interface-adjacent H interstitial in the Al₂O₃/GaN(0001) heterostructure, interface 2: Al₂O₃ on the (0001̄) N-terminated face of GaN, site 5.1 Å into the GaN, bonded to 1 N at q = +1, to 3 Ga at q = -1 by hybrid DFT (HSE06) (remark: one site in one model; a metastable level; this method missed its lab check) => optical (vertical) defect level for charge 0 → -1, referenced to the valence band edge of GaN 3.06 eV, lattice relaxation energy following the vertical 0 → -1 transition 1.12 eV, optical (vertical) defect level for charge -1 → 0, referenced to the valence band edge of GaN 1.04 eV, lattice relaxation energy following the vertical -1 → 0 transition 0.91 eV, 1D configuration coordinate offset ΔQ, charge states 0/-1 2.2 amu^½ Å
zinc selenide (F4̄3m), N substituting for Se at the (111) coherent twin boundary, twinned by rotation, not reflection, net charge -1 by PBEsol on r2SCAN geometries (remark: not checked against measurements) => dopant segregation energy at the site closest to the fault plane, taken from the side of the polar fault with the lower dopant energy, negative values meaning segregation is favored 0.025 eV, dopant segregation energy at the most favorable site near the fault, taken from the side of the polar fault with the lower dopant energy, negative values meaning segregation is favored 0.007 eV
near-interfacial V_O in an amorphous Al₂O₃/In₃GaZn₂O₈ bilayer, both layers amorphous, 1.4 Å from interface 2 in a-In₃GaZn₂O₈, coordinated by 1 Ga, 2 In and 1 Zn, E_F at the a-In₃GaZn₂O₈ VBM, chemical potential referenced to O₂ molecules by hybrid DFT (HSE06) (remark: one site in one model; not converged with the cell's size; a lower structure may be missing; not checked against measurements) => formation energy, charge state +2 -0.70 eV
bulk GaAs (F-43m) in which 1.56% of the gallium sites are occupied by beryllium (impurity density 3.4×10²⁰ cm⁻³), periodic dopants in the neutral charge state, lattice vectors of the r2SCAN-relaxed undoped host, spin-orbit effects omitted by DFT (r2SCAN) (remark: not checked against measurements) => rigid-band Fermi energy measured downward from the valence band edge of the dopant-free host at matched hole density 0.143 eV, density of states at the Fermi energy for a rigid-band model of the pristine host with equal hole density 3.7e+21 per eV per cm³
a-SiO₂ with Si-CH₃ species at an areal density of 4.1 nm⁻², etch step (*O)3Si(CH3) + H2O(g) → (*O)2Si(CH3)(OH) + *OH (H2O breaking the Si-O back bond), reaction site: Si, initial bonds to O: 1.61, 1.64 and 1.66 Å, to C: 1.84 Å, bond broken: 1.66 Å, cell area: 1.45 nm² by transition-state theory on RPBE//r2SCAN+rVV10 (remark: r2SCAN+rVV10 missed its lab check on barriers; may include the release of crowding strain; one patch of a glass that a learned potential made; one site of one small amorphous model) => log₁₀ of the barrier-crossing rate (s⁻¹ per free site) from the gas phase at 25 °C and 1 Torr -22.2, log₁₀ of the barrier-crossing rate (s⁻¹ per free site) from the gas phase at 250 °C and 1 Torr -11.6, log₁₀ of the barrier-crossing rate (s⁻¹ per free site) from the gas phase at 600 °C and 1 Torr -5.8
AlCl3 adsorbed on amorphous HfO2 with 6.7 OH per nm², coverage 0.84 per nm², intact by ωB97M-V//r2SCAN+rVV10 (remark: not checked against measurements; one small patch, and a learned potential made the glass; counts from the monomer, though the vapour can be largely dimers; a bond of the surface opens) => adsorption energy, defined as E(adsorbate/surface) − E(surface) − E(free adsorbate) -2.90 eV
amorphous Si4O5N2, one HF molecule, at one cell's bottleneck, in a ring of 6 Si, 3 N and 3 O atoms, centred 2.16 Å from the nearest atom of the undisturbed glass, closest contact H to N 1.48 Å by transition-state theory on r2SCAN+rVV10 (remark: not checked against measurements; a learned potential made the glass; may hold only below about 10^3 Pa; for the intact gas, which may also react with the glass; uncertain by an order of magnitude or more; a real film may be far more permeable) => log10(P in mol/m/s/Pa) for the given cell, dilute-gas regime, 25 °C -26.2
Ru3 cluster on Pt(111), unreacted adsorbed state by DFT-PBEsol (remark: the same calculation in r2SCAN+rVV10 missed its lab check; the heaped form may be barely stable, or a saddle; its magnetic state differs between methods) => energy of the heaped or upright form less the flat-lying form 1.48 eV